Computed values

- FePdCo2 (I4/mmm), -1.2% biaxial strain in the (001) plane: CHGNet 0.3.0 (machine-learned potential) energy relative to the unstrained cell 0.081 meV/atom, mean in-plane stress, positive in tension -0.213 GPa
- GeSbScTe4 (No. 67), +1.6% biaxial strain parallel to (001), zero out-of-plane strain: MACE-MPA-0 (machine-learned potential) energy relative to the unstrained cell 4.486 meV/atom, mean in-plane stress, positive in tension 1.410 GPa
- Co3Rh (No. 25), uniaxial strain ε = +1.5% along [001]: MACE-MPA-0 (machine-learned potential) energy relative to the unstrained cell 2.053 meV/atom, uniaxial stress, positive in tension 3.628 GPa
- GeSn (No. 44), +2% biaxial strain parallel to (010), zero out-of-plane strain: PBE energy relative to the unstrained cell 7.292 meV/atom, mean in-plane stress, positive in tension 1.840 GPa
- Ga4In3P7 (No. 160), -3% (0001) biaxial strain: GFN1-xTB (tight binding) energy relative to the unstrained cell 19.47 meV/atom, mean in-plane stress, positive in tension -4.533 GPa
- ZrTi3Si3Ge (Pm), +1.5% biaxial strain in the (010) plane: PET-OMAD-S (machine-learned potential) energy relative to the unstrained cell 5.325 meV/atom, mean in-plane stress, positive in tension 3.563 GPa
- C2GeSi5 (No. 160), +2% (0001) biaxial strain: GFN1-xTB (tight binding) (remark: doubtful: it relaxed to a cell whose proportions differ from the given one's by over 8%) energy relative to the unstrained cell 7.359 meV/atom, mean in-plane stress, positive in tension 3.778 GPa
- CoFe7 (No. 10), uniaxial ε_[010] = -3%, ε_⊥ = 0: PBEsol (remark: doubtful) energy relative to the unstrained cell 11.27 meV/atom
- ScGa3O6 (Cm), +0.8% biaxial strain in the (001) plane: PBEsol energy relative to the unstrained cell 0.794 meV/atom, mean in-plane stress, positive in tension 1.504 GPa
- CoFe2Ir3Pt2 (No. 25), -3% biaxial strain parallel to (010), zero out-of-plane strain: CHGNet 0.3.0 (machine-learned potential) energy relative to the unstrained cell 31.30 meV/atom, mean in-plane stress, positive in tension -13.61 GPa
- CaBi2SnO6 (R-3), -1.5% biaxial strain in the (0001) plane: PBE energy relative to the unstrained cell 4.552 meV/atom, mean in-plane stress, positive in tension -3.042 GPa
- AsGaNi2 (No. 26), under +4.5% shear between [010] and [001]: PET-OMat-S (machine-learned potential) energy relative to the unstrained cell 7.709 meV/atom, shear stress 3.981 GPa
- Mo2S3Se (P3m1), +1.5% uniaxial strain along [1-100]: HSEsol (remark: doubtful: it includes the strain energy of another functional's geometry) energy relative to the unstrained cell 5.157 meV/atom
- Cd4SeTe3 (No. 215), under +3.6% shear between [001] and [110]: PET-OMAD-S (machine-learned potential) energy relative to the unstrained cell 2.534 meV/atom, shear stress 0.695 GPa
- AlAsNi2 (No. 26), +3% biaxial strain parallel to (100), zero out-of-plane strain: SevenNet-0 (machine-learned potential) energy relative to the unstrained cell 20.26 meV/atom, mean in-plane stress, positive in tension 7.713 GPa
- TaVO5 (P21/m), +1% biaxial strain in the (100) plane: PBE energy relative to the unstrained cell 2.956 meV/atom, mean in-plane stress, positive in tension 3.801 GPa
- AsGaInN (No. 160), uniaxial strain ε = +2% along [0001]: SevenNet-l3i5 (machine-learned potential) energy relative to the unstrained cell 2.755 meV/atom, uniaxial stress, positive in tension 2.219 GPa
- GeSi3 (No. 8), -3% (001) biaxial strain: Tersoff (force field) energy relative to the unstrained cell 25.08 meV/atom, mean in-plane stress, positive in tension -6.673 GPa
- AlInN4Sc2 (No. 115), +1.5% biaxial strain parallel to (001), zero out-of-plane strain: PBEsol energy relative to the unstrained cell 5.880 meV/atom, mean in-plane stress, positive in tension 4.744 GPa
- Br6CdCs2Pb (No. 123), +3% (100) biaxial strain: LDA energy relative to the unstrained cell 13.25 meV/atom, mean in-plane stress, positive in tension 1.847 GPa
- Na3OI (Pm-3m), +1.2% biaxial strain in the (001) plane: SevenNet-0 (machine-learned potential) energy relative to the unstrained cell 1.221 meV/atom, mean in-plane stress, positive in tension 0.750 GPa
- H2Li2O5Se (No. 4), uniaxial strain ε = -1.6% along [001]: PBEsol energy relative to the unstrained cell 0.465 meV/atom, uniaxial stress, positive in tension -0.600 GPa
- BaCaF2Cl2 (P4mm), +1.6% uniaxial strain along [001], other dimensions held: SevenNet-0 (machine-learned potential) energy relative to the unstrained cell 0.928 meV/atom, uniaxial stress, positive in tension 0.856 GPa
- MoO5V, two-dimensional crystal, uniaxial strain of +2% in the sheet plane, transverse to the shortest primitive vector, no Poisson relaxation: SevenNet-l3i5 (machine-learned potential) energy relative to the unstrained cell 1.275 meV/atom, uniaxial stress, positive in tension 0.709 N/m
- In3GaTe4 (I422), +1% biaxial strain in the (001) plane: LDA energy relative to the unstrained cell 0.954 meV/atom, mean in-plane stress, positive in tension 0.548 GPa
- C2GeSi (No. 160), -0.5% (11-20) biaxial strain: optB88-vdW energy relative to the unstrained cell 0.882 meV/atom, mean in-plane stress, positive in tension -2.482 GPa
- Al2Cu3Ni3 (No. 115), -1% (110) biaxial strain: PET-OMat-S (machine-learned potential) energy relative to the unstrained cell 1.946 meV/atom, mean in-plane stress, positive in tension -2.670 GPa
- SnSe2, sheet, +1.5% biaxial strain in its plane: PET-OMAD-S (machine-learned potential) energy relative to the unstrained cell 4.256 meV/atom, mean in-plane stress, positive in tension 1.050 N/m
- BaPt5 (No. 191), +1.5% biaxial strain parallel to (0001), zero out-of-plane strain: SevenNet-0 (machine-learned potential) energy relative to the unstrained cell 7.691 meV/atom, mean in-plane stress, positive in tension 3.914 GPa
- LiOH (P4/nmm), +1.5% uniaxial strain along [100], other dimensions held: PBE+D3(BJ) energy relative to the unstrained cell 0.182 meV/atom, uniaxial stress, positive in tension 1.155 GPa
- AgClO4Pb4 (No. 85), -2.25% biaxial strain parallel to (001), zero out-of-plane strain: rev-vdW-DF2 energy relative to the unstrained cell 5.350 meV/atom, mean in-plane stress, positive in tension -1.604 GPa
- Bi5Sb3Se12 (No. 6), under +1.8% shear between [100] and [010]: MACE-MPA-0+D3(BJ) (machine-learned potential) energy relative to the unstrained cell 0.687 meV/atom, shear stress 0.442 GPa